DFT results

Compound & Space group & Theory & Bandwidth of hyperbolic dispersion [eV] & Average interband ε₂ between 800 and 2500 nm \\
\hline
calcium rhodium platinum silicide CaRhPtSi$_2$ & #119 & r2SCAN & 0.00 & 32 \\
intermetallic Ir$_2$PdZn$_9$ & #123 & r2SCAN & 0.00 & 50 \\
intermetallic V$_5$Fe & #65 & r2SCAN & 0.00 & 48 \\
intermetallic Mg$_2$Ag$_5$In$_2$ & #38 & r2SCAN & 0.00 & 27 \\
intermetallic ScNi$_3$Zn$_2$ & #191 & r2SCAN & 0.00 & 41 \\
intermetallic YPd$_2$Ga$_5$ & #71 & r2SCAN & 0.00 & 35 \\
Y3Al4 & Cmcm & r2SCAN & 0.00 & 38 \\
intermetallic Zr$_8$Mn & #139 & r2SCAN & 0.00 & 48 \\
intermetallic In$_5$Sn$_7$ & #25 & r2SCAN & 0.00 & 82 \\
lanthanum yttrium palladium silicide LaYPd$_4$Si$_4$ & #123 & r2SCAN & 0.00 & 28 \\
intermetallic LaRhZn & #189 & r2SCAN & 0.00 & 44 \\
Ca2MgZn2 & Cmmm & r2SCAN & 0.00 & 35 \\
intermetallic MgAu$_4$ZnAl$_2$ & #166 & r2SCAN & 0.00 & 28 \\
intermetallic ScMg$_3$Au$_2$ & #26 & r2SCAN & 0.00 & 48 \\
intermetallic ZrNi$_6$In & #123 & r2SCAN & 0.00 & 47 \\
Sc$_4$TeS$_2$ & #63 & r2SCAN & 0.00 & 35 \\
intermetallic La$_3$In$_2$Sn & #164 & r2SCAN & 0.00 & 42 \\
intermetallic VCoPt$_2$ & #123 & r2SCAN & 0.00 & 32 \\
calcium nickel rhodium phosphide CaNiRhP$_2$ & #139 & r2SCAN & 0.06 & 33 \\
MgPd4Sn5 & C2/m & r2SCAN & 0.00 & 46 \\
Ni$_5$Mg$_2$GeB$_2$ & #127 & r2SCAN & 0.00 & 35 \\
intermetallic V$_2$CoNi & #123 & r2SCAN & 0.00 & 46 \\
intermetallic MgPt$_3$Ga$_2$ & #191 & r2SCAN & 0.00 & 27 \\
strontium aluminum hafnium oxide Sr$_3$Al$_2$HfO$_9$ & #164 & r2SCAN & 0.00 & 3.6 \\